| compound | case | functional | remark | result |
|---|---|---|---|---|
| amorphous mixed oxide of indium, gallium and zinc in the atomic proportions 1:4:1 | In atom (bonded to 6 O at 2.16 to 2.47 Å), non-defective cell, melt-quench realization 4 | HSE06 on r²SCAN geometries | such values missed their lab check, which had only other elements; a learned potential made the glass | quadrupole coupling constant C_Q of ¹¹⁵In 263 MHz |
| In-Ga-O in the amorphous phase (In:Ga at. ratio 2:1) | In atom (with a share of the trapped electrons; neighbours O at 2.09, 2.11, 2.14 and 2.45 Å; nearest metal In at 2.81 Å; 3.11 Å from the defect) at interstitial H (charge -1; as a hydroxyl; nearest metals Ga at 2.4 Å, In at 2.6 Å, Ga at 2.8 Å, In at 3.0 Å and In at 3.1 Å) | LAK on r²SCAN geometries | such values missed their lab check, which had only other elements; a learned potential made the glass; metals trap two of the electrons, and in HSE06 such forms are almost never as stable as charge +1 | quadrupole coupling constant C_Q of ¹¹⁵In -195 MHz; asymmetry η_Q of the quadrupole coupling tensor 0.87 |
| In-Zn-O in the amorphous phase (In:Zn at. ratio 1:3) | In atom (bonded to 5 O; 1.96 Å from the defect) at an O vacancy (charge +2; the missing O was bonded to 3 In and 1 Zn; nearest metals In at 2.0 Å, Zn at 2.3 Å, In at 2.4 Å, In at 2.7 Å and In at 3.5 Å) | DFT (r2SCAN) | such values missed their lab check, which had only other elements; a learned potential made the glass; includes a lasting rearrangement of the glass | quadrupole coupling constant C_Q of ¹¹⁵In 261 MHz; asymmetry η_Q of the quadrupole coupling tensor 0.28 |
| amorphous mixed oxide of indium, gallium and zinc in the atomic proportions 3:1:1 | In atom (bonded to 5 O at 2.04 to 2.21 Å), non-defective cell, melt-quench realization 8 | DFT (r2SCAN) | such values missed their lab check, which had only other elements; a learned potential made the glass | quadrupole coupling constant C_Q of ¹¹⁵In 88 MHz; asymmetry η_Q of the quadrupole coupling tensor 0.80 |
| In-Zn-O in the amorphous phase (In:Zn at. ratio 1:1) | In atom (bonded to 6 O at 2.13 to 2.29 Å), non-defective cell, melt-quench realization 5 | DFT (r2SCAN) | such values missed their lab check, which had only other elements; a learned potential made the glass; the sign means little, as η is near 1 | quadrupole coupling constant C_Q of ¹¹⁵In 172 MHz; asymmetry η_Q of the quadrupole coupling tensor 0.96 |
| In-Zn-O in the amorphous phase (In:Zn at. ratio 2:1) | In atom (bonded to 6 O at 2.07 to 2.45 Å), non-defective cell, melt-quench realization 3 | HSE06 on r²SCAN geometries | such values missed their lab check, which had only other elements; a learned potential made the glass; the sign means little, as η is near 1 | quadrupole coupling constant C_Q of ¹¹⁵In -214 MHz |
| amorphous In-Ga oxide (In:Ga = 3:1) | In atom (bonded to 5 O; to 6 O without the defect; 2.23 Å from the defect) at an O vacancy (charge 0; the missing O was bonded to 4 In; nearest metals In at 1.7 Å, In at 2.2 Å, In at 2.4 Å, In at 2.8 Å and In at 3.3 Å) | LAK on r²SCAN geometries | such values missed their lab check, which had only other elements; a learned potential made the glass; it may ionize in a larger cell | quadrupole coupling constant C_Q of ¹¹⁵In 177 MHz |
| amorphous mixed oxide of indium, gallium and zinc in the atomic proportions 1:2:1 | In atom (with a share of the trapped electrons; neighbours O at 2.16, 2.28 and 2.52 Å; nearest metal Ga at 3.02 Å; 2.48 Å from the defect) at interstitial H (charge -1; as a hydroxyl; nearest metals In at 2.5 Å, Zn at 2.6 Å, In at 2.7 Å, In at 2.7 Å and Zn at 2.8 Å) | DFT (r2SCAN) | such values missed their lab check, which had only other elements; a learned potential made the glass; it may ionize in a larger cell; metals trap two of the electrons, and in HSE06 such forms are almost never as stable as charge +1; includes a lasting rearrangement of the glass; the sign means little, as η is near 1 | quadrupole coupling constant C_Q of ¹¹⁵In -271 MHz; asymmetry η_Q of the quadrupole coupling tensor 0.96 |